At the HSE06 level, BiScSr₂O₆(010) (P2₁/c) (film 5.8 angstroms in thickness) shows a mean distance to the nearest neighbour of 2.074 Å, a distance between the film's outermost nuclei of 5.042 Å and a shortest distance between two atoms of 1.893 Å. According to r²SCAN, Al₅Co(101̄0) (P3̄m1) (film 4.9 angstroms in thickness) has a mean distance to the nearest neighbour of 2.522 Å, a distance between the film's outermost nuclei of 4.461 Å and a shortest distance between two atoms of 2.370 Å. According to r²SCAN, VTa₈(100) (I4/mmm) (film 9.7 angstroms in thickness) has a mean distance to the nearest neighbour of 2.724 Å, a distance between the film's outermost nuclei of 7.895 Å and a shortest distance between two atoms of 2.634 Å. According to r²SCAN, Ni₇Zr₂(001) (C2/m) (film 11.9 angstroms in thickness) has a mean distance to the nearest neighbour of 2.445 Å, a distance between the film's outermost nuclei of 10.01 Å and a shortest distance between two atoms of 2.324 Å. According to r²SCAN, CuNiBa₆(101̄0) (P3̄1c) (film 13.2 angstroms in thickness) has a mean distance to the nearest neighbour of 3.101 Å, a distance between the film's outermost nuclei of 11.23 Å and a shortest distance between two atoms of 2.978 Å. According to r²SCAN, NiRuSi(001) (Pnma) (film 10.4 angstroms in thickness) has a mean distance to the nearest neighbour of 2.318 Å, a distance between the film's outermost nuclei of 9.401 Å and a shortest distance between two atoms of 2.204 Å. At the r²SCAN level, the (10-10) surface of Sr2Au3Al6 (P-62m) (20.6 Å film) shows a mean distance to the nearest neighbour of 2.697 Å, a distance between the film's outermost nuclei of 18.37 Å and a shortest distance between two atoms of 2.465 Å. According to r²SCAN, Pd₂Pt₇(0001) (P3̄1m) (film 20.3 angstroms in thickness) has a mean distance to the nearest neighbour of 2.765 Å, a distance between the film's outermost nuclei of 18.16 Å and a shortest distance between two atoms of 2.760 Å. At the r²SCAN level, NiCaPN(100) (P4/nmm) (film 7.2 angstroms in thickness) shows a mean distance to the nearest neighbour of 1.942 Å, a distance between the film's outermost nuclei of 5.579 Å and a shortest distance between two atoms of 1.609 Å. According to PBEsol, Ni₂Pt₂Co(112̄0) (R3m) (film 7.9 angstroms in thickness) has a mean distance to the nearest neighbour of 2.420 Å, a distance between the film's outermost nuclei of 6.738 Å and a shortest distance between two atoms of 2.322 Å. According to r²SCAN, Sc₃BC₃(110) (P4/mmm) (film 9.3 angstroms in thickness) has a mean distance to the nearest neighbour of 1.873 Å, a distance between the film's outermost nuclei of 7.240 Å and a shortest distance between two atoms of 1.451 Å. At the PBEsol level, a film, in (112̄0) orientation, of AuBa₃ (thickness ≈ 14 Å, Pd substituted for the outermost Au) shows a mean distance to the nearest neighbour of 3.383 Å, a height between the outermost atoms of 11.48 Å and a distance from a replaced site to the nearest atom of the rest of the film of 2.950 Å. According to r²SCAN, AuNb₈(101) (I4/mmm) (film 9.5 angstroms in thickness) has a mean distance to the nearest neighbour of 2.721 Å, a distance between the film's outermost nuclei of 8.047 Å and a shortest distance between two atoms of 2.620 Å. At the r²SCAN level, the (100) surface of MgPt2Al (I4/mmm) (6.1 Å film) shows a mean distance to the nearest neighbour of 2.593 Å, a distance between the film's outermost nuclei of 4.582 Å and a shortest distance between two atoms of 2.520 Å. According to PBEsol, a film, in (001) orientation, of Au₂Ni (thickness ≈ 13 Å, Pd substituted for the outermost Au) has a mean distance to the nearest neighbour of 2.533 Å, a height between the outermost atoms of 11.59 Å and a distance from a replaced site to the nearest atom of the rest of the film of 2.496 Å. According to r²SCAN, NbLi₂F₆(101̄0) (P3̄1m) (film 8.6 angstroms in thickness) has a mean distance to the nearest neighbour of 1.934 Å, a distance between the film's outermost nuclei of 6.994 Å and a shortest distance between two atoms of 1.853 Å.